{"formula": "the reaction Ir(cod)(Cp)* + O* → Ir(cyclo[CCHCHCHCH])(cod)* + OH* on Ir(100)", "case": "cod: 1,5-cyclooctadiene", "xc": "r2SCAN+rVV10//rev-vdW-DF2", "remark": "the same calculation in rev-vdW-DF2 missed its lab check; a lower minimum lies just before the saddle", "reaction barrier referenced to the separately adsorbed reactants [eV]": 0.42}